Simulation summary

BaW24Al4B24As2(001) surface (space group No. 111), another cut / r2SCAN / specific surface energy 0.7 J/m^2
Mn2FeAl(112) surface (space group No. 44) / r2SCAN / specific surface energy 1.9 J/m^2
BiPO4(100) surface (space group No. 141) / r2SCAN / specific surface energy 0.5 J/m^2
Mg17Ga12 (space group I-43m), (100) surface / r2SCAN (remark: perhaps lowered by a distortion) / specific surface energy 0.6 J/m^2
RbNaGe2O5(102) surface (space group No. 14) / r2SCAN (remark: perhaps lowered by a distortion) / specific surface energy 0.7 J/m^2
ScNb2Os4Al(201) surface (space group No. 123) / r2SCAN / specific surface energy 3.1 J/m^2
CsScO2(001) surface (space group No. 129) / r2SCAN+rVV10 / specific surface energy 0.2 J/m^2
Mn2GeO6(11-22) surface (space group No. 162) / r2SCAN / specific surface energy 1.3 J/m^2
Mg23Cd7AuGaO32 (space group Cm), (010) surface / r2SCAN / specific surface energy 1.4 J/m^2
Ta2Co2GeSi(100) surface (space group No. 122), no spin / r2SCAN (remark: may be polar) / specific surface energy 3.0 J/m^2
Ti4CuAu3(021) surface (space group No. 25) / r2SCAN / specific surface energy 1.6 J/m^2
Co3NiSi4(001) surface (space group No. 1), no spin / r2SCAN / specific surface energy 1.5 J/m^2